Pca2₁ HfO2 with La on 3.12% and V on 3.12% of the cation sites, stress-free, one quasi-random Hf30LaVO64 cell, uniform polarization reversal with oxygen crossing the cation planes, through Pbcm / DFT-LDA (remark: not checked against measurements) / polarization switching barrier 142.3 meV per formula unit / energy of the switched state relative to the initial state, with the dopant sites unchanged -1.9 meV per formula unit / ferroelectric polarization P_s along c, half of the total reversal 2P_s 70.1 μC/cm²
amorphous indium gallium zinc oxide with an atomic ratio of In:Ga:Zn = 1:3:6, O atom (bonded to 4 Zn; 2.82 Å from the defect) at an O vacancy with one H 3.7 Å away (charge -1; as H on metal; the missing O was bonded to 1 Ga and 3 Zn; the metals nearest to the vacant site are Ga at 1.3 Å, Ga at 1.7 Å, Zn at 2.3 Å, Zn at 3.3 Å and Zn at 3.4 Å) / r²SCAN (remark: not checked against measurements; a learned potential made the glass; metals trap two of the electrons, and in HSE06 such forms are almost never as stable as charge +1; without the cell's charged background, about 0.2 eV higher per unit of positive charge; with the core hole its sign may differ) / initial-state chemical shift of the O 1s binding energy from its mean in the defect-free film 0.02 eV / initial-state O 1s core-level binding energy shift relative to the same atom in the defect-free structure -0.25 eV
surface step Ir(CH2CHCH2)(CO)3* + O* → Ir(CO)3* + CH2CH(CH2)O* on the (100) face of iridium / harmonic transition-state theory on RPBE//rev-vdW-DF2 (remark: no saddle was found on the path) / log10(k_f/s⁻¹) at 200 °C, per site at unit coverages -9.4 / log10(k_f/s⁻¹) at 300 °C, per site at unit coverages -5.2 / log10(k_f/s⁻¹) at 400 °C, per site at unit coverages -2.1 / log₁₀(k_−1/s⁻¹), reverse step, per site with θ = 1 for each reacting adsorbate, T = 300 °C -7.0
the reaction C2H6* → C2H5* + H* on Si-terminated HfSi(210) (axes b < c < a) / rev-vdW-DF2 (remark: not checked against measurements) / reaction energy for separately adsorbed reactants and products 0.60 eV
third transition state in the aqueous cleavage of the Si-O bond of Si(OH)F2-OH by water, 3 further explicit waters, in pure water, associative path; at this point: H transfer / ωB97M-V/SMD//B3LYP-D4 / WBI(Si–O_leaving) 0.49 / IAO net charge q(Si) of the central atom 1.98 e / net atomic charge of the leaving O from IAO population analysis -0.79 e
Ti5Si3 (P63/mcm), Ge on Si's site / r²SCAN / magnetic moment on the Ge atom 0 μ_B / Ω_rel 1.8 Å^3 / d_min(Ge-Ti) 2.58 Å / d_min(Ge-Si) 3.04 Å
luzonite Ga0.75Al0.25As, point defect Mn_i, an ordered alloy / DD-RSH-CAM (remark: a lower state may be missing; this method missed its lab check) / most positive thermodynamically stable charge state 2 e / lowest value of q among the stable charge states 0.00 e
hydrogen-passivated Si0.5Ge0.5(100)-2×1 surface with a single H bonded to every dimer atom, etch step (*Si)GeF3 + HF(g) + H2O(g) → *SiH + GeF4(g) + H2O(g) (HF breaking the last Ge-Si back bond, with H2O as the proton's relay; once the site has reacted with 2 HF), at the Ge that starts bonded to F at 1.73, F at 1.75, F at 1.75 and Si at 2.39 Å, whose 2.39 Å bond breaks, 1.22 nm² cell / HSE06-D3(BJ)//r2SCAN+rVV10 with a ωB97M-V cluster correction (remark: not checked against measurements; may include the relief of strain in an etched pit; one random arrangement of the alloy) / energy of the separated products relative to the separated reactants 0.22 eV / energy change on forming the adsorbed products from the separated reactants -0.63 eV / E(both gaseous products desorbed) − E(both adsorbed) 0.84 eV
an extra Y atom in phosphosilicate glass with one P to eight Si, charge +1, mean over cells / r²SCAN (remark: the glass is a bond-switching model; charge or spin leaves the guest in some cells) / q_Bader(Y) at the migration saddle 2.27 e / net spin moment at the migration saddle point 0.0 μ_B / d_NN(Y) at the migration transition state 2.04 Å / E_strain of the glass (transition state of migration) 9.11 eV
reaction Sc(Me-amd)3* → Sc(Me-amd)2* + Me-amd* on Al/Sc-terminated Al3Sc(111) precovered with 2.5 CH3CH(CH2)CH3 per nm², 2.03 nm² cell, Me-amd: N,N'-dimethylacetamidinate / harmonic transition-state theory on r2SCAN+rVV10//rev-vdW-DF2 (remark: the same calculation in rev-vdW-DF2 missed its lab check on clean surfaces' barriers; may be too fast, as any rise to the separated fragments isn't counted) / log10 k_f(200 °C) in s⁻¹ 0.0 / log10 k_f(300 °C) in s⁻¹ 2.3 / log10 k_f(400 °C) in s⁻¹ 4.0 / log10 γ (reaction probability per gas-phase collision with the surface, no blocking by the layer, 300 °C) -4.8
fluorinated rutile SnO2(110), with 9.3 F per nm², ligand transfer F* + HCl → Cl* + HF, which hands Cl to a top Sn atom (originally bonded to 5 O and 1 F), 1.29 nm² cell / r2SCAN+rVV10 (remark: sensitive to the slab's thickness) / Cl-Sn separation at the saddle point (bond formed in the reaction) 2.81 Å / H-F separation at the saddle point (bond formed in the reaction) 1.16 Å / H-Cl separation at the saddle point (bond broken in the reaction) 1.51 Å / F-Sn separation at the saddle point (bond broken in the reaction) 2.13 Å / lower-bound estimate of the imaginary harmonic frequency at the transition state 288 cm⁻¹
vitreous Hf2Si2O5N2, one N2 molecule, at one cell's bottleneck, centred 1.81 Å from the nearest atom of the undisturbed glass, closest contact N to Hf 2.11 Å / r2SCAN on r2SCAN+rVV10 geometries (remark: not checked against measurements; a learned potential made the glass; bonds of the glass change; for the intact gas, which may also react with the glass) / gas permeation barrier, taken as the maximum insertion energy along the easiest path through the glass with respect to the free gas 4.27 eV / diffusion activation energy E_D (maximum along the most favourable pathway through the glass, measured from the most stable site) 3.02 eV
amorphous In-Ga oxide (In:Ga = 3:1), O atom (bonded to 2 In and 1 Ga; to 3 In and 1 Ga without the defect; 3.02 Å from the defect) at an O vacancy holding one H (charge +1; as H on metal; the missing O was bonded to 4 In; nearest metals In at 1.9 Å, In at 2.3 Å, In at 2.6 Å, In at 2.8 Å and In at 3.3 Å) / HSE06 on r2SCAN geometries (remark: such values missed their lab check; a learned potential made the glass) / nuclear quadrupole coupling constant C_Q of ¹⁷O -4.26 MHz
amorphous-phase In2O3, hydroxyl's O at interstitial H (charge +1) / LAK with a full core hole on r2SCAN geometries (remark: such values missed their lab check; a learned potential made the glass; some sites aren't minima in HSE06; some sites include a lasting rearrangement of the glass) / site-averaged O K-edge XANES onset energy (29 sites, 0.25 Mb cross-section criterion, 1 eV broadening, energy scale aligned with the measured ZnO peak) 533.27 eV / lowest O K-edge XAS onset energy among 29 sites (at a cross section of 0.25 Mb, broadened by 1 eV, aligned to the experimental ZnO peak) 532.63 eV / max E_onset of the O K edge (29 sites, σ_abs = 0.25 Mb, broadening 1 eV, aligned to exp. ZnO peak) 533.98 eV / site-to-site variation in the oxygen K-edge onset (1σ, 29 sites) 0.31 eV / ⟨E_onset⟩ of the O K edge (mean of 6 sites coordinated to 2 In, σ_abs = 0.25 Mb, broadening 1 eV, aligned to exp. ZnO peak) 532.90 eV / ⟨E_onset⟩ of the O K edge (mean of 22 sites coordinated to 3 In, σ_abs = 0.25 Mb, broadening 1 eV, aligned to exp. ZnO peak) 533.35 eV
O added to a Si dangling bond backed by two C and one N, near the interface between nitrided SiO2 and the (11-20) face of 4H-SiC, 0.7 Å into the 4H-SiC from interface 2 / HSE (remark: one site in one model; the site was built around H, so may be tight; a lower structure may be missing; not checked against measurements) / passivation energy E_pass vs. O2 molecules at E_F = E_v + E_g/2 of 4H-SiC (exothermic if negative) -2.78 eV / passivation reaction energy (negative if exothermic) from H2O, releasing H2 (Fermi level at mid-gap of 4H-SiC) -0.16 eV
monoclinic ZrO2 (P21/c), Sr on Zr's site next to a vacancy of O, charge -1, spin 1/2, on the O site with 3 Zr at a mean 2.09 Å, about C1 symmetry, nucleus: Zr with 6 O at 2.00 to 2.28 Å, 3.59 Å from the atom with the most spin / DD-PBE0 on HSE06 geometries (remark: not checked against measurements; the sign means little, as η is near 1) / e²qQ/h (⁹¹Zr) -48.3 MHz
bulk ZnSe (F-43m) in which 3.12% of the selenium sites are occupied by iodine (impurity density 6.9×10²⁰ cm⁻³), periodic array of neutral dopants, at the undoped r2SCAN lattice, no spin-orbit coupling / r²SCAN (remark: not checked against measurements) / v_doped/v_undoped (band velocity at the Fermi surface, supercell folding corrected) 0.99 / unfolded spectral weight at the Fermi level 97 % / projection of the band onto I atoms at the Fermi surface 1.1 % / pre-doping band weight on the replaced atom at E_F 1.7 %
gaseous Hf(NHMe)(NMe2)3, name: tris(dimethylamido)(methylamido)hafnium / ωB97X-D3(BJ) / Hirshfeld charge on Hf 0.71 e / HPA charge on the methylamido ligand -0.19 e / minimum Hirshfeld fragment charge q(NMe₂) of one dimethylamido ligand -0.19 e / highest Hirshfeld charge on an NMe2 ligand -0.16 e
amorphous TeO2, reaction Te-O + NH3 → Te-NH2 + H-O of one molecule with one Te-O bond, at one 2.12 Å bond picked for a low product, with the attacked Te bonded to 4 O, and the leaving O to 2 Te at an angle of 141° to the bond / r2SCAN on r2SCAN+rVV10 geometries (remark: barely checked against measurements; a learned potential made the glass; other bonds change too; probably about 0.2 eV too low, to judge by coupled cluster on molecules; the highest of 2 saddles) / barrier to reaction from the molecule's energetically most favourable state beside the bond 0.05 eV
amorphous indium gallium oxide with an atomic In:Ga ratio of 1:2, O atom (bonded to 2 In and 2 Ga at 1.94 to 2.23 Å), defect-free, quenched sample 4 / r2SCAN with semicore states (remark: such values missed their lab check; a learned potential made the glass) / nuclear quadrupole coupling constant C_Q of ¹⁷O -2.85 MHz
N on O's site with added H near the interface of amorphous Al2O3 on amorphous InGaZnO4, 2.5 Å into the amorphous InGaZnO4 from interface 1 / HISS (remark: one site in one model; the passivant doesn't stay bonded at the defect; includes a wider rearrangement of the stack; an unsure charge correction; the same calculation in HSE06 missed its lab check) / (+6/0) charge transition level above the VBM of amorphous InGaZnO4 2.52 eV
AuAl2 (Fm-3m), interstitial O next to a vacancy of Al / RPBE (remark: not checked against measurements; a lower pair with a displaced host atom isn't counted; a host atom left its site as it relaxed; only metastable, as the same atoms are lower as a pair) / relative formation energy of O (most stable site = 0) under extreme Au-rich conditions, at which a native defect forms at no energy cost 0.91 eV / relative formation energy of O (most stable site = 0) under extreme Al-rich conditions, at which a native defect forms at no energy cost 2.29 eV / relative formation energy of O (most stable site = 0) at chemical potentials midway between the two limits 1.29 eV
(110) surface of GaP, otherwise clean, reaction CH3* → CH2* + H* (decomposition of an adsorbed fragment; the group's H moves to a surface P atom that is three or more bonds from its site, and its C atom bonds to a surface Ga atom that is two bonds from its site) at two bonded surface atoms (Ga-CH3 and P-H), 1.25 nm² cell / transition-state theory on rev-vdW-DF2//r2SCAN+rVV10 (remark: r2SCAN+rVV10 missed its lab check on barriers) / log₁₀ k at 400 °C (barrier crossing, k in s⁻¹) -7.5 / log₁₀ k at 550 °C (barrier crossing, k in s⁻¹) -3.9 / log₁₀ k at 700 °C (barrier crossing, k in s⁻¹) -1.4
SiO2 model cluster Si(OH)3-OSi(OH)2F at the second intermediate of its silicon–oxygen bond cleavage by HF in aqueous medium, 3 further explicit waters, etchant at 1 mol/L, associative path; at this point: adduct / ωB97M-V/SMD//B3LYP-D4 / WBI(Si–O_leaving) 0.37 / IAO net charge q(Si) of the central atom 1.93 e / net atomic charge of the leaving O from IAO population analysis -0.89 e / Wiberg bond order (WBO) of the new silicon–fluorine bond 0.53
clean Ni(111), N atom (in C2H6N; bonded to 2 C, and to 2 Ni of the surface) of the adsorbed product of the step Ti(NMe2)4 → Ti(NMe2)3* + NMe2*, coverage 1.20 per nm² / PBEsol ΔSCF on r2SCAN+rVV10 geometries (remark: not checked against measurements; the product may have lower forms) / N 1s BE shift vs. N bonded to 2 C and Ti in Ti(NMe2)4(g) (adsorbate-free surface WF added) 0.66 eV
Fd-3m diamond containing 5.5×10²¹ cm⁻³ of substitutional Ge (3.12% of all C sites), periodic array of neutral dopants, at the undoped r2SCAN lattice, no spin-orbit coupling / HSE06 on r2SCAN geometries (remark: not checked against measurements) / scattering potential of the dopant for conduction electrons (product of cell volume and r.m.s. matrix element, wave vector change 1.25 Å⁻¹, 0.34 eV from the band edge) 23 eV Å³
amorphous indium gallium zinc oxide with an atomic ratio of In:Ga:Zn = 5:1:6, Zn atom (bonded to 3 O; to 4 O without the defect; 2.69 Å from the defect) at an O vacancy (charge 0; the missing O was bonded to 2 In and 2 Zn; nearest metals In at 1.7 Å, Zn at 1.7 Å, In at 2.4 Å, Zn at 2.7 Å and Zn at 3.1 Å) / r²SCAN (remark: not checked against measurements; a learned potential made the glass; with the core hole its sign may differ) / initial-state chemical shift of the Zn 1s binding energy from its mean in the defect-free film 0.57 eV / initial-state Zn 1s core-level binding energy shift relative to the same atom in the defect-free structure 0.55 eV
MgO(100) with each replaced O exchanged for 2 F, 0.7 per nm², starting from the bare surface, recoil ejection of MgF2 from the surface, kick along the outward normal to the group MgF2 as a whole with ligands that it shared with its neighbours, which has 4 Mg-O and 5 F-Mg bonds to the surface and whose Mg lies 1.41 Å below the highest atom, 1.41 nm² cell at 0 K / r2SCAN+rVV10 on r2SCAN geometries (remark: not checked against measurements) / energy cost of removing a neutral MgF2 group with both fragment and surface held rigid 14.15 eV
interstitial oxygen close to the interface of o-Hf0.5Zr0.5O2(100) with amorphous Al2O3, 0.6 Å into the orthorhombic Hf0.5Zr0.5O2 from interface 1, bonded to 1 Hf + 1 O + 1 Zr at charge 0, bonded to 2 Al + 1 Hf + 1 Zr at charge -2, Fermi level at the VBM of orthorhombic Hf0.5Zr0.5O2, against O2 molecules / HSE (remark: one site in one model; not checked against measurements) / defect formation energy E_f for q = 0 1.11 eV
baddeleyite-type HfO2, H_i-Sn_Hf, net spin 1 μB at charge 0 and 0 μB at charge -1, in a metastable form at charge -1 / HISS (remark: one charge is never the lowest (negative U); such values missed their lab check) / relaxation energy in charge state 0, from the equilibrium geometry of charge state -1 1.33 eV / Huang–Rhys factor in charge state 0, starting from the geometry of charge state -1 25 / effective phonon energy ħΩ in charge state 0, along the 0/-1 configuration coordinate 48 meV / relaxation energy in charge state -1, from the equilibrium geometry of charge state 0 1.27 eV / Huang–Rhys factor in charge state -1, starting from the geometry of charge state 0 26 / effective phonon energy ħΩ in charge state -1, along the 0/-1 configuration coordinate 44 meV
Mg3CdTe4 (P-43m), Zr on Cd's site, an ordered alloy, with the pure elements as reservoirs / rev-vdW-DF2 with HSE06 band edges (remark: not checked against measurements) / E_form (E_F at midgap) 0.78 eV / preferred defect charge q with the electron chemical potential at mid-gap 1 e
4H-SiC, complex formed by a hydrogen interstitial and a vanadium dopant on a silicon site, 4H polytype, charge +1, spin 1/2, on the quasi-cubic site of Si, about C1 symmetry, nucleus: C with 4 Si at 1.85 to 1.89 Å, 3.95 Å from the atom with the most spin / r2SCAN on HSE06 geometries / spin density integrated over the atom's Voronoi cell 0.011 electrons